* Na3CuSnSe4 (space group P2_1/c): r²SCAN+SOC SOC-induced valence-band spin splitting 0.00 meV, valence-band spin-splitting strength αv 0.00 eV Å, conduction-band spin splitting Δc 0.00 meV, SOC-induced spin-splitting parameter α (conduction band) 0.00 eV Å